- step in which adsorbed CH₃CH(CH₃)N and adsorbed O react to give adsorbed CH₃C(CH₃)N and adsorbed OH on Cu(111): rev-vdW-DF2 (remark: not checked against measurements) reaction energy with each species adsorbed separately -0.59 eV
- N₂ precursor or reactant on a fluorinated α-Al₂O₃(0001) surface with 15.3 bridging fluorine atoms per nm², undissociated, 0.73 molecules/nm²: HSE06-D3//r2SCAN+rVV10 (remark: not checked against measurements) energy of adsorption, negative when adsorption is favorable -0.13 eV
- Cl on the Ni site at the (111) twin boundary in MnP-type NiSi, areal solute density 0.88 atoms/nm²: GGA-PBEsol (remark: not checked against measurements) minimum E_seg with respect to an equivalent bulk NiSi site (negative if bound) -1.76 eV
- adsorbed NH₂N on Ru(101̄1): rev-vdW-DF2 total net Bader charge summed over the adsorbate atoms -0.57 e, change in work function due to adsorption of one adsorbate per 0.93 nm² -0.53 eV, upper end of the adsorbate's harmonic vibrational spectrum 3420 cm-1